Simulation summary

| Crystal | Space group | Theory | Em (H_i, lowest-barrier path, HSE06) [eV] |
|---|---|---|---|
| rutile (TiO2) | - | HSE06 (on a learned potential's structures, which DFT didn't relax again where its forces were small, with any size correction from that potential's own relaxations, and in HSE06's lattice) | 0.72 |
| calcite-type ScBO3 | R-3c | HSE06 (on a learned potential's structures, which DFT didn't relax again where its forces were small, with any size correction from that potential's own relaxations, and in HSE06's lattice) | 0.814 |
| Mg4ZnO5 | C2/m | HSE06 (on a learned potential's structures, which DFT didn't relax again where its forces were small, with any size correction from that potential's own relaxations, and in HSE06's lattice) | 0.312 |
| calcite-type VBO3 | - | a search for hops corrected in HSE06 (with a learned potential, which alone relaxed some or all structures) | 0.883 |
| HoGaO3 | No. 62 | a search for hops corrected in HSE06 (with a learned potential, which alone relaxed some or all structures) | 0.591 |